Simulation summary

[DFT-LDA] hexagonal GeSb4Te7, Bi replacing Te (Bi_Te) (site 3 of 4), 1 in 21 (remark: doubtful: it includes the strain energy of another functional's geometry): substitutional energy = 0.83 eV
[GGA-PBEsol] GeSi5C6 (space group P3m1, trigonal), B replacing C (B_C) (site 5 of 6), 1 in 24: substitutional energy = 1.98 eV
[GGA-PBE] ordered Ta0.25Nb0.75N (space group P-6m2, hexagonal), W replacing Ta (W_Ta), 1 in 4: substitutional energy = 1.52 eV
[PET-OMat-S (machine-learned potential)] GaP (space group P3m1, trigonal), Pb replacing Ga (Pb_Ga), 1 in 18: substitutional energy = 1.93 eV
[GGA-PBE] ordered Hf0.5Zr0.5SiO4 (space group I-4m2, tetragonal), Ga replacing Si (Ga_Si) (site 2 of 2), 1 in 6 (remark: doubtful: it includes the strain energy of another functional's geometry): substitutional energy = 5.84 eV
[MACE-MPA-0 (machine-learned potential)] Y2CN3Br (space group Cmmm, orthorhombic), S replacing N (S_N) (next to 4 Y), 1 in 12: substitutional energy = 0.65 eV
[r²SCAN] Ge3SSeTe, In replacing Ge (In_Ge) (next to 3 Se) in a sheet, 1 in 12 (remark: doubtful: it includes the strain energy of another functional's geometry): substitutional energy = -0.71 eV
[GGA-PBE] TaGaCd2P4 (space group Pmm2, orthorhombic), Si replacing P (Si_P) (next to 2 Cd and 2 Ta), 1 in 16 (remark: doubtful: it includes the strain energy of another functional's geometry): substitutional energy = 2.15 eV
[PBE+D3(BJ)] ordered Sn0.5Ge0.5Se2 (space group P-3m1, trigonal), Bi replacing Sn (Bi_Sn), 1 in 4: substitutional energy = 0.98 eV
[r²SCAN] minrecordite (ZnCaC2O6), Ga replacing C (Ga_C), 1 in 8: substitutional energy = 2.90 eV
[GGA-PBEsol] In2Ge2O7 (space group Fd-3m, cubic), Mg replacing In (Mg_In), 1 in 8 (remark: doubtful: it includes the strain energy of another functional's geometry): substitutional energy = -0.85 eV
[r²SCAN+rVV10] B3N2P (space group P3m1, trigonal), Ge replacing P (Ge_P), 1 in 4 (remark: doubtful: it includes the strain energy of another functional's geometry): substitutional energy = 2.34 eV
[PET-OMat-S (machine-learned potential)] ordered Sc0.5Al0.5N (space group Cm, monoclinic), Cd replacing Al (Cd_Al), under +1.5% of biaxial strain in the (10-10) plane ({211} on the underlying cubic axes), 1 in 9: substitutional energy = 3.96 eV
[GGA-PBE] rh-In2O3, Mo replacing In (Mo_In), 1 in 12: substitutional energy = 0.67 eV
[GGA-PBE] ordered In0.75Ga0.25As (space group P-43m, cubic), Pb replacing Ga (Pb_Ga), 1 in 4 (remark: doubtful): substitutional energy = 1.11 eV
[SevenNet-0 (machine-learned potential)] Mo3Sb7 (space group Im-3m), Pb substituting for Sb (7-fold site), 1 in 28: substitutional energy = 0.66 eV
[GGA-PBEsol] Al2MgO4 (space group R3m, rhombohedral), Si replacing Al (Si_Al) (4-fold site), 1 in 8: substitutional energy = 3.82 eV
[GGA-PBEsol] Ru2YSi2 (space group I4/mmm, tetragonal), Ce replacing Y (Ce_Y), 1 in 5: substitutional energy = 0.28 eV
[r²SCAN] MoTaSe4, As replacing Se (As_Se) (next to 1 Mo and 2 Ta) in a sheet, 1 in 24 (remark: doubtful: it includes the strain energy of another functional's geometry): substitutional energy = 1.74 eV
[PET-OMat-S (machine-learned potential)] Cd3Zn3S5Te (space group P3m1), Al substituting for Zn (site 1 of 3), 1 in 9: substitutional energy = 0.09 eV
[DFT-LDA] Si2N2O (space group Cmc21, orthorhombic), Ge replacing Si (Ge_Si), 1 in 12 (remark: doubtful: it includes the strain energy of another functional's geometry): substitutional energy = 3.09 eV
[GGA-PBEsol] ordered Sn0.5Ge0.5 (space group P63mc, hexagonal), Sb replacing Ge (Sb_Ge), 1 in 18 (remark: doubtful): substitutional energy = 0.39 eV
[DFT-LDA] Zn2SiO4-II, Ga replacing Si (Ga_Si), 1 in 4 (remark: doubtful: it includes the strain energy of another functional's geometry): substitutional energy = 5.41 eV
[r²SCAN] WO3 (space group Im-3, cubic), Ta replacing W (Ta_W), 1 in 8 (remark: doubtful: it includes the strain energy of another functional's geometry): substitutional energy = -0.83 eV
[GGA-PBE] Pb2ZrTiO6 (space group P4mm), Bi substituting for Zr, 1 in 4 (remark: doubtful: it includes the strain energy of another functional's geometry): substitutional energy = 8.37 eV
[GGA-PBEsol] AlGa2ScO6 (space group R3, rhombohedral), In replacing Ga (In_Ga) (site 2 of 2), 1 in 8: substitutional energy = 1.23 eV
[r²SCAN] alpha-Si3N4 (space group P31c), S substituting for N (site 4 of 4), 1 in 16 (remark: doubtful: it includes the strain energy of another functional's geometry): substitutional energy = 5.34 eV
[r²SCAN] Ge7Si5 (space group P1, triclinic), Bi replacing Ge (Bi_Ge) (next to 3 Ge and 1 Si), 1 in 21: substitutional energy = 1.65 eV
[PET-OMAD-S (machine-learned potential)] BiSb3 (space group R3m, rhombohedral), Ga replacing Sb (Ga_Sb) (next to 6 Sb), 1 in 21: substitutional energy = 0.19 eV
[DFT-LDA] ordered InP0.5As0.5 (space group Pmn21, orthorhombic), Sb replacing As (Sb_As), 1 in 8 (remark: doubtful: it includes the strain energy of another functional's geometry): substitutional energy = 0.43 eV
[rSCAN] H6AlO4Cl (space group C2/c), I substituting for Cl, 1 in 4 (remark: doubtful: it includes the strain energy of another functional's geometry): substitutional energy = 1.15 eV
[GGA-PBE] HfWS2Te2 (space group P-6m2, hexagonal), Bi replacing Te (Bi_Te), 1 in 8 (remark: doubtful: it includes the strain energy of another functional's geometry): substitutional energy = 0.25 eV